Simulation summary

Within MACE-MPA-0 (machine-learned potential), In3PAs2 (#119) is found to have an energy per atom referenced to the C2221 atomic arrangement of 5.354 meV per atom.